Calculated properties

1. CdS₂ (space group P-42₁m, No. 113): G0W0 with spin-orbit coupling computed bandgap energy 2.78 eV